Calculated properties

Task: estimate the r²SCAN+rVV10 with HSE06 band edges result for a Bi vacancy defect in Bi2AsS2 (No. 12) (site 4i at 0.27 0 0.83, in the growth that favours it most) (remark: further charges may be stable).
Answer: formation energy at the VBM for charge state +1 1.35 eV, formation energy at the VBM for charge state 0 1.78 eV, formation energy at the VBM for charge state -1 2.29 eV and formation energy at the VBM for charge state -3 2.96 eV

Task: estimate the r²SCAN with HSE06 band edges result for interstitial O in K2Ca6Si4O15 (P2/c) (in the growth that favours it most).
Answer: formation energy at the VBM for charge state +2 0.96 eV, formation energy at the VBM for charge state +1 1.63 eV, formation energy at the VBM for charge state 0 2.61 eV, formation energy at the VBM for charge state -1 5.51 eV and formation energy at the VBM for charge state -2 8.01 eV